Within transition-state theory on ωB97M-V//r²SCAN+rVV10, the reaction O-[C3H9Si]* + AlEt3 → O-AlEt2* + [C3H9Si]Et (AlEt3 = triethylaluminium) at a full inhibitor layer of (dimethylamino)trimethylsilane (bound by SiMe3(NMe2) + H* → SiC3H9* + C2H7N; 2.8 per nm²), less one molecule per cell, on a-SiO2 (4.1 OH/nm²) (1.45 nm² cell, gas at 10 Pa) (remark: not checked against measurements; one patch of a glass that a learned potential made; the slab has a lower form; with estimated vibrations) is found to have a log10(net TOF / s⁻¹) at 150 °C, without competing reactions of -16.3, a log10(net TOF / s⁻¹) at 250 °C, without competing reactions of -13.6 and a log10(net TOF / s⁻¹) at 350 °C, without competing reactions of -11.8.